Simulation summary

| compound | case | theory | remark | apparent barrier (transition state vs. separated reactants) [eV] | activation barrier from the adsorbed state [eV] | E(adsorbed products) − E(separated reactants) [eV] | overall reaction energy, separated reactants to separated products [eV] |
|---|---|---|---|---|---|---|---|
| amorphous SiO2 with 4.1 OH per 100 Å² of surface | reaction O-H* + Hf(NMe2)4 → O-Hf(NMe2)3* + HNMe2 (Hf(NMe2)4 = tetrakis(dimethylamido)hafnium) at a full inhibitor layer of tris(dimethylamino)(methyl)silane (bound by SiMe(NMe2)3 + H* → SiC5H15N2* + C2H7N; 1.4 per nm²), 1.45 nm² supercell | rev-vdW-DF2//r²SCAN+rVV10 | not checked against measurements; one patch of a glass that a learned potential made; the slab has a lower form | -0.24 | 0.57 | -0.88 | -0.67 |